Crystal  Space group  Case  Method  Remark  Result
ZnGeSbAs  I212121  -  r2SCANh  -  ΔE_mix vs. I-42d ZnGeAs2 and I-42d ZnGeSb2 33.81 meV per atom
SrNiCuSi  P-6m2  -  PET-OMat-S (machine-learned potential)  -  minimum optical phonon frequency ω_min at the Γ point (imaginary modes negative) 46.47 cm-1
In2 Mg1  No. 189  (10-10) facet, t_film = 14.5 Å  SG4  -  WF 3.67 eV
Co7 Rh1 W1  No. 44  -  r2SCAN+rVV10  -  net magnetization 1.24 μB per atom
Ge1 La6 Se5  No. 12  (010) facet, t_film = 6.4 Å  HSE  -  average DOS within approximately ±0.2 eV of the Fermi level 0.312 states/eV per atom
RbK2Cl3  Immm  Ba substituting for K, 25% Ba  r²SCAN  -  calculated largest Eg near the Fermi energy 5.484 eV; calculated energy separation between the highest filled and lowest empty states 0.000 eV
Cu4 Sc1 Sn1  No. 216  -  LDA  -  average DOS within approximately ±0.4 eV of the Fermi level 0.600 states/eV per atom
Fe15 Ni1  No. 221  neutral iron vacancy (site 4 of 4), 32-atom simulation cell  r2SCAN+rVV10  -  average DOS within approximately ±0.4 eV of the Fermi level 0.622 states/eV per atom; spin polarization ratio near the Fermi energy -55.74 %; highest spin moment of any atom 2.943 μB
Y4AgAl3  P4/mmm  -  GGA-PBEsol  -  E_f -0.41 eV/atom
Al1 As1 In3 Sb3  No. 8  -  OFR2  -  E_f -0.22 eV/atom
Al4 Cl4 S1 Se3  No. 156  -  rev-vdW-DF2  -  G_VRH 13.60 GPa; E_VRH 34.45 GPa; C11 75.84 GPa; C12 22.48 GPa; C13 6.08 GPa; C33 29.88 GPa
Ba3 O12 Ru4 Sr1  No. 6  scandium substituting for barium (site 2 of 3), 1 in every 6 substituted  GGA-PBEsol  -  average DOS within approximately ±0.4 eV of the Fermi level 0.589 states/eV per atom; spin polarization ratio near the Fermi energy -13.32 %; highest spin moment of any atom 0.787 μB
Ag2 Al1 B1 Se4  No. 82  (100) facet, t_film = 14.4 Å  PBEsol+D3(BJ)  -  VBM depth below vacuum 5.55 eV
Ag1 Al7  No. 123  neutral aluminum vacancy (site 4 of 4), 32-atom simulation cell  r²SCAN  -  average DOS within approximately ±0.4 eV of the Fermi level 0.364 states/eV per atom
CaZrP2  -  (11-20) film, about 9 Å thick (on the ordered crystal's own axes), with Mg for the outermost Ca  r²SCAN  -  VBM depth below vacuum 4.54 eV
W2N3  Cm  neutral W interstitial, 30-atom cell, W-rich  HSE  doubtful: it includes the strain energy of another functional's geometry  formation energy 1.86 eV